When the (010) monoclinic ordered Mg₀.₂₅Cd₀.₇₅Te surface (Cm, No. 8) (thickness t = 6.9 Å) is calculated with PBEsol, the calculated energy gap is 2.02 eV.

When the (110) orthorhombic Ba₂MgBi₂ surface (Cmc2₁, No. 36) (thickness t = 14.4 Å) is calculated with HSE06, the calculated energy gap is 0.95 eV.

We ran HSEsol on the (112̄0) rhombohedral ordered GeS₀.₅Se₀.₂₅Te₀.₂₅ surface (R3m, No. 160) (thickness t = 5.9 Å) and found that its calculated energy gap is 1.27 eV.

We ran HSE06 on the (010) monoclinic Co₂Pt₄CuAl surface (Cm, No. 8) (thickness t = 6.8 Å) and found that its calculated energy gap is 0.00 eV.

When the (112̄0) rhombohedral Cs₃GaF₆ surface (R3̄, No. 148) (thickness t = 6.7 Å) is calculated with HISS+SOC, the calculated energy gap is 7.62 eV.

When CdZn2S3 (R3m) is calculated with r²SCAN, the calculated energy gap is 2.03 eV.

We ran PBEsol on VPt3Zn2 (P4/mmm) and found that its calculated energy gap is 0.00 eV.

We ran r²SCAN on BaSrLa2F10 (I4/mmm) and found that its calculated energy gap is 6.19 eV.

When the (010) orthorhombic MnPt₅ surface (Cmmm, No. 65) (thickness t = 11.7 Å) is calculated with PBEsol, the calculated energy gap is 0.00 eV.

We ran HSE06 on the (110) tetragonal Rh₂NiGa₃ surface (P4/mmm, No. 123) (thickness t = 8.5 Å) and found that its calculated energy gap is 0.00 eV.

When tetragonal LaNi₂Si₂ (P4/nmm, No. 129) is calculated with HSE06, the calculated energy gap is 0.00 eV.

We ran HSE06 on the (010) orthorhombic Pd₄Au₃ surface (Immm, No. 71) (thickness t = 7.9 Å) and found that its calculated energy gap is 0.00 eV.

When tetragonal Co₂LiGe (P4/mmm, No. 123) is calculated with HSEsol, the calculated energy gap is 0.00 eV.

When monoclinic Co₄Pt₅Cu (Cm, No. 8) is calculated with PBEsol, the calculated energy gap is 0.00 eV.

When the (112̄0) rhombohedral BaPd₂Au surface (R3̄m, No. 166) (thickness t = 4.6 Å) is calculated with HISS, the calculated energy gap is 0.00 eV.

We ran r²SCAN on orthorhombic Ga₃N₂P (Imm2, No. 44) and found that its calculated energy gap is 0.49 eV.